{"formula": "Y2Fe4SnGe3", "sg": "Amm2", "xc": "DFT (r2SCAN)", "bulk elastic modulus [GPa]": 101}
{"formula": "intermetallic MgCoAl", "sg": "#74", "xc": "DFT (PBEsol)", "bulk elastic modulus [GPa]": 106}
{"formula": "zirconium manganese antimonide (ZrMn3Sb8)", "sg": "#148", "xc": "DFT (r2SCAN)", "bulk elastic modulus [GPa]": 58}
{"formula": "Mn2Ni2GeTe", "sg": "#122", "xc": "DFT (r2SCAN)", "bulk elastic modulus [GPa]": 113}